DFT results

Ca2NaSbO [P4/mmm] by B3PW91 => theoretical energy band gap 1.83 eV